Calculated properties

monoclinic ZnBa₂NAs in P2₁/m, No. 11, In on the Zn site (In_Zn), 1 in 8 by DFT (r2SCAN) → a-axis lattice constant 7.186 Å, lattice constant b 4.200 Å, c 9.269 Å, mean dopant–nearest-neighbour distance 2.110 Å, change in cell volume per atom 1.240 %
TaPtSi in Pnma by DFT (PBEsol) → electronic DOS in a window of about ±0.4 eV centered on the Fermi energy 0.521 states/eV per atom
orthorhombic Ti₂WNbO₈ in Cmm2, No. 35, neutral O vacancy defect (Vac_O) (site 4 of 4), 24-atom cell by SG4 → electronic DOS in a window of about ±0.4 eV centered on the Fermi energy 0.403 states/eV per atom
monoclinic W₃NbS₃Se₅ in Pm, No. 6, neutral Se vacancy defect (Vac_Se) (site 4 of 5), 24-atom cell, from the pure elements by r2SCAN+rVV10 → defect formation energy 2.91 eV
orthorhombic PtPd₂Ge₂ in Cmc2₁, No. 36, (010) slab, 6.8 Å film by hybrid DFT (HSE06) (remark: doubtful: it includes the strain energy of another functional's geometry) → surface energy per unit area 0.95 J/m^2
rhombohedral Sc₈P₃Te₃S in R3̄m, No. 166, neutral Te antisite on the Sc site (Te_Sc) (5-fold site), 30-atom cell by DFT (r2SCAN) → average outward relaxation of the first-neighbor shell around the defect 0.024 Å, largest displacement of a host atom 0.106 Å
rhombohedral Cu₅Mg in R32, No. 155, (101̄0) slab, 6.5 Å film by r2SCAN+rVV10 → work function 3.97 eV
monoclinic Sn₄Au₂PdCo in C2/m, No. 12 by hybrid DFT (HSE06) → electronic DOS in a window of about ±0.2 eV centered on the Fermi energy 0.347 states/eV per atom
Ti4CoNiAl5 in Pm by hybrid DFT (HSE06) → ΔE_f -0.40 eV per atom
Y8GaAl2 in P-1, neutral Ga-on-Al antisite, 33-atom cell, from the pure elements by DFT (r2SCAN) → defect formation energy -0.47 eV
monoclinic InAgSe₂O₈ in C2/m, No. 12, neutral O vacancy defect (Vac_O) (site 3 of 3), 36-atom cell, from the pure elements by DFT (PBEsol) → defect formation energy 1.22 eV
monoclinic Al₁₀Ga₂As₇PSb₄ in Cm, No. 8 by DFT (PBEsol) → average distance between As and its 4 nearest neighbours 2.491 Å, average distance between P and its 4 nearest neighbours 2.431 Å
tetragonal Au₈Ti in I4/mmm, No. 139 by DFT (r2SCAN) → ΔE_f -0.11 eV per atom
tetragonal hafnium diantimonide in I4/mcm, No. 140 by GAM → electronic DOS in a window of about ±0.4 eV centered on the Fermi energy 0.419 states/eV per atom
trigonal Zr₂S in P3̄m1, No. 164, Cl on the S site (Cl_S), 1 in 9 by DFT (r2SCAN) → a-axis lattice constant 3.519 Å, c 5.693 Å, average distance from the dopant site to its 6 nearest neighbors 2.651 Å, change in cell volume per atom 0.164 %
trigonal W₂NaRb₃O₈ in P3̄m1, No. 164, Ta on the W site (Ta_W), 1 in 6 by DFT (PBEsol) → total magnetic moment per cell 1 μB, maximum local spin moment 0.323 μB
monoclinic HfCs₂Cl₄Br₂ in C2/m, No. 12, (010) slab, 14.7 Å film by DFT (PBEsol) → surface energy per unit area 0.15 J/m^2
tetragonal Pd₄Rh₂La₂B in P4/mmm, No. 123, neutral Pd vacancy defect (Vac_Pd) (13-fold site), 36-atom cell by DFT (r2SCAN) → average outward relaxation of the first-neighbor shell around the defect -0.157 Å, largest displacement of a host atom 0.157 Å
Heusler NbCo2Al in Fm-3m by DFT (PBEsol) → mean atomic volume 12.8 Å^3/atom
A15 SnMo₃ in Pm3̄n, No. 223, Y on the Mo site (Y_Mo), 1 in 24 by DFT (PBEsol) → electronic DOS in a window of about ±0.4 eV centered on the Fermi energy 0.562 states/eV per atom
rhombohedral Pb₅Se₂Te₃ in R3̄m, No. 166, (112̄0) slab, 8.9 Å film by hybrid DFT (HSE06) → calculated band gap E_g 1.48 eV
hexagonal GaTi₄C₂S in P6̄m2, No. 187 by MGGAC → electronic DOS in a window of about ±0.4 eV centered on the Fermi energy 0.324 states/eV per atom
tetragonal AlGaPt₂Sr in I4̄m2, No. 119, Ni on the Pt site (Ni_Pt), 1 in 10 by TM (remark: doubtful: it includes the strain energy of another functional's geometry) → substitution energy E_sub 1.25 eV
orthorhombic Al₆Ag₆Y₂La in Fmmm, No. 69 by DFT (r2SCAN) → mean atomic volume 20.5 Å^3/atom
tetragonal VRbN₂ in I4̄2d, No. 122 by DFT (r2SCAN) → mean atomic volume 17.1 Å^3/atom
tetragonal Cu₃Ag₇ in P4/mmm, No. 123, (101) slab, 8.4 Å film by DFT (PBEsol) → work function 4.41 eV
rhombohedral AgPdPtB in R3m, No. 160, neutral Pd antisite on the Ag site (Pd_Ag), 28-atom cell by DFT (r2SCAN) → average outward relaxation of the first-neighbor shell around the defect -0.022 Å, largest displacement of a host atom 0.057 Å
Rb3KH4 in Pm-3m, neutral K vacancy, 32-atom cell by hybrid DFT (HSE06) → calculated widest DOS gap near the Fermi level E_F 3.827 eV, calculated energy of the lowest unoccupied state relative to the highest occupied state 0.000 eV, maximum local spin moment 0.094 μB
Pt5Zn2Al in Pbam, (100) surface, 5.4 Å film by DFT (r2SCAN) (remark: doubtful) → electronic DOS in a window of about ±0.2 eV centered on the Fermi energy 0.439 states/eV per atom
thortveitite-type manganese pyrophosphate in C2/m, No. 12, Au on the Mn site (Au_Mn), 1 in 8 by hybrid DFT (HSE06) (remark: not the ground state; doubtful: it includes the strain energy of another functional's geometry) → substitution energy E_sub 5.88 eV
Ti2TaNbAl12 in P4/mmm, Hg substituting for Al (next to 8 Al and 4 Nb), 4.17% Hg by hybrid DFT (HSE06) → electronic DOS in a window of about ±0.4 eV centered on the Fermi energy 0.263 states/eV per atom
tetragonal Al₂MnCr in P4mm, No. 99, (110) slab, 6.1 Å film by r2SCAN+rVV10 → work function 4.67 eV